DFT results

Task: estimate the r2SCAN+D3(BJ) result for δ-Sb₂Te (-0.75% (101̄0) biaxial strain).
Answer: volume 31 Å^3/atom